Simulation summary

When Ga4Al3N3As4 (Imm2) (+1% biaxial strain in the (010) plane) is calculated with GGA-PBEsol, the atomic volume is 17 Å³ per atom.

We ran HISS on rhombohedral DyOF and found that its density of states N(E) averaged over approximately E$_F$ ± 0.2 eV is 1.566 states/eV per atom, its spin polarization near E$_F$ is -100 % and its maximum site-projected spin moment is 4.932 μ_B.

When HfPt$_2$ (I4/mmm, no. 139) is calculated with PET-OMAD-S (machine-learned potential) (remark: without LO-TO splitting), the highest optical phonon frequency at Γ is 155 cm⁻¹.

When FeCu$_3$C$_6$N$_6$ (P-31m, no. 162) (-1.5% biaxial strain in the (11-20) plane, other dimensions held) is calculated with HSE, the magnetic moment is 0.1 Bohr magnetons per atom.

When Hf$_6$IrCo (I4/mmm, no. 139) is calculated with GGA-PBEsol, the magnetic moment is 0.1 Bohr magnetons per atom.

We ran GGA-PBEsol on Cd$_4$Sn$_3$S$_2$Te$_5$ (Cm, no. 8) (remark: doubtful: the gap is so narrow that the bands may be inverted) and found that its direction-averaged hole mass m$_h$ (harmonic mean) is 0.382 m_e.

We ran GGA-PBEsol on NbVO$_5$ (P4/nmm, no. 129) and found that its incompressibility is 96 GPa.

When SrHg$_2$InBi (C2/m, no. 12) (+2% biaxial strain in the (010) plane, other dimensions held) is calculated with GGA-PBEsol, the strain energy per atom is 5.778 meV/atom and the average in-plane stress (tensile positive) is 1.556 GPa.